formula & symmetry & theory & remark & bulk modulus B [GPa] \\
\hline
HNa2SbSr & P4/mmm & PET-MAD-S 1.6 (machine-learned potential) & - & 30 \\
CsFH2Mg & P4/mmm & PET-MAD-S 1.6+D3(BJ) (machine-learned potential) & - & 46 \\
ScAgSnS3 & Cmc21 & PBEsol & - & 42 \\
Mo2Nb2RhTa & I4mm & PET-MAD-S 1.6 (machine-learned potential) & - & 185 \\
PtRuW2 & Amm2 & PBEsol & - & 324 \\
N3NbTa2 & P-62c & PET-OMat-S (machine-learned potential) & - & 303 \\
CMo4N4Ta & P3m1 & SevenNet-0 (machine-learned potential) & - & 334 \\
Mg2PtO4 & Cmmm & PBEsol & - & 115 \\
Ca2Pd4SiGeP2 & Amm2 & SevenNet-0 (machine-learned potential) & - & 96 \\
Pb2Mg2S3Se & R-3m & PET-OMAD-S (machine-learned potential) & - & 62 \\
AtH4N & Imm2 & N12 & - & 5 \\
AlCuHg2S2Se2 & Fmm2 & PBEsol & - & 66 \\
AlLa2O6Y & R-3 & r2SCAN & - & 161 \\
La2PtAu & R3m & PET-MAD-S 1.6 (machine-learned potential) & - & 59 \\
Cu3Ga2Ni & P-3m1 & HSE06 & - & 114 \\
PtRh2Sn & P4/mmm & PBEsol & - & 233 \\
W2Mo2Si7Ge & I4mm & PBEsol & - & 221 \\
InNb6V & Pm-3 & SevenNet-0 (machine-learned potential) & - & 150 \\
Co3VZn2 & P4/mmm & HSEsol & - & 214 \\
AlGaInP3 & Cc & PBEsol & - & 79 \\
Zr2AuAg & Pmmm & PBEsol & - & 129 \\
Pd3Y2Zn & R-3m & PBEsol & - & 122 \\
Zr4CN2O & P2/m & PBEsol & - & 243 \\
Ru4S3OCl4 & P3m1 & rVV10 & - & 47 \\
HfNSbZr & P-6m2 & PBEsol & - & 161 \\
CuRh2Zr & Fm-3m & HSE06 & - & 189 \\
FePtRe & P3m1 & PET-OMat-S (machine-learned potential) & not the ground state & 137 \\
Pt8Ni2ZnHg & I4/mmm & PBEsol & - & 241 \\
CuNiP2Sr2 & P-6m2 & PBEsol & - & 81 \\
Pt3Ni2Cd & P4/mmm & PBEsol & - & 219 \\
C3CrSiTi & P3m1 & PBEsol & - & 189 \\
BaHfLaO6Sc & R3 & SevenNet-0 (machine-learned potential) & - & 115 \\